Simulation summary

When the (10-11) surface of YNi6Ge6 (P6/mmm) (7.7 Å film) is calculated with PBEsol, the γ_surf is 1.42 J/m^2.
We ran rVV10+SOC on orthorhombic UReB₄(010) (Cmmm) (d_slab = 13.9 Å) (remark: doubtful: it includes the strain energy of another functional's geometry) and found that its γ_surf is 2.94 J/m^2.
We ran HSE06 on tetragonal Ta₄NbIr₅(110) (P4/mmm) (d_slab = 8.1 Å) (remark: doubtful: it includes the strain energy of another functional's geometry) and found that its γ_surf is 3.24 J/m^2.
We ran PET-OMat-S (machine-learned potential) on tetragonal YIr₂GaSi(100) (P4/nmm) (d_slab = 6.1 Å) and found that its γ_surf is 1.57 J/m^2.